Q: What does r²SCAN give for TiSi₂ (titanium disilicide) in #70 (C54 structure, axes b < a < c, in biaxial tension in (001), equal strains in the plane, free along its normal)?
A: The distance between the Si-Si neighbours that the load stretches most (at 10% biaxial strain) is 3.045 Å, the distance between the Si-Si neighbours that the load stretches most (at 12% biaxial strain) is 3.125 Å, the distance between the Si-Si neighbours that the load stretches most (at 14% biaxial strain) is 3.215 Å, the distance between the Si-Si neighbours that the load stretches most (at 16% biaxial strain) is 3.304 Å, the distance between the Si-Si neighbours that the load stretches most (at 18% biaxial strain) is 3.388 Å and the distance between the Si-Si neighbours that the load stretches most (at 20% biaxial strain) is 3.472 Å.

Q: What does r²SCAN give for Si (elemental silicon) in #227 (in uniaxial strain normal to (110), lateral lattice held)?
A: The distance between the Si-Si neighbours that the load stretches most (at 0% tensile strain) is 2.356 Å, the distance between the Si-Si neighbours that the load stretches most (at 1.2% tensile strain) is 2.370 Å, the distance between the Si-Si neighbours that the load stretches most (at 3% tensile strain) is 2.392 Å, the distance between the Si-Si neighbours that the load stretches most (at 6% tensile strain) is 2.432 Å, the distance between the Si-Si neighbours that the load stretches most (at 9% tensile strain) is 2.474 Å and the distance between the Si-Si neighbours that the load stretches most (at 12% tensile strain) is 2.518 Å.

Q: What does r²SCAN give for CoSi₂ (cobalt disilicide) in #225 (fluorite-type structure, under a constant hydrostatic pressure of 4 GPa, in tension along [100], other stresses relaxed, stress and strain counted from the hydrostatic state) (remark: run without spin, though a magnetic state lies lower at the highest stress; past the first instability in r2SCAN)?
A: The distance between the Si-Si neighbours that the load stretches most (at 45% tensile strain) is 3.827 Å, the distance between the Si-Si neighbours that the load stretches most (at 47.5% tensile strain) is 3.893 Å, the distance between the Si-Si neighbours that the load stretches most (at 50% tensile strain) is 3.959 Å, the distance between the Si-Si neighbours that the load stretches most (at 52.5% tensile strain) is 4.025 Å, the distance between the Si-Si neighbours that the load stretches most (at 55% tensile strain) is 4.091 Å and the distance between the Si-Si neighbours that the load stretches most (at 57.5% tensile strain) is 4.157 Å.

Q: What does r²SCAN give for MoSi₂ (moly disilicide) in #139 (C11b structure, under a constant hydrostatic pressure of 4 GPa, in tension along [100], other stresses relaxed, stress and strain counted from the hydrostatic state)?
A: The distance between the Si-Si neighbours that the load stretches most (at 0% tensile strain) is 2.610 Å, the distance between the Si-Si neighbours that the load stretches most (at 1% tensile strain) is 2.617 Å, the distance between the Si-Si neighbours that the load stretches most (at 2.5% tensile strain) is 2.628 Å, the distance between the Si-Si neighbours that the load stretches most (at 5% tensile strain) is 2.647 Å, the distance between the Si-Si neighbours that the load stretches most (at 7.5% tensile strain) is 2.667 Å and the distance between the Si-Si neighbours that the load stretches most (at 10% tensile strain) is 2.688 Å.